compound  symmetry  functional  dip position in the reflection spectrum [nm]  reflectivity at the dip [%]
SrCaMg2Au4  R-3m  DFT-r2SCAN  610  59